Calculated properties

MgTeO4 (P2_1/c) by HSE06 → computed band gap 3.44 eV
Ca2La2MgTi3O12 (P1) by an optimally tuned hybrid with spin-orbit coupling → computed band gap 4.29 eV
Sc5Si3 (P6_3/mcm) by r2SCAN → computed band gap 0.00 eV [experimental value: band gap = 0 eV (metallic, no gap)]
Zn2Si2AsP3 (C2) by HSEsol → computed band gap 1.78 eV
RbSmS2 (R-3m) by r2SCAN (remark: 4f levels left out) → computed band gap 2.62 eV
Nb9O21(AsO4) (C2) by DD-r²SCANH with spin-orbit coupling → computed band gap 4.37 eV
Cd3BeTe4 (P-43m) by HSEsol → computed band gap 2.07 eV
LaZrSbO6 (P312) by PBE0 → computed band gap 5.90 eV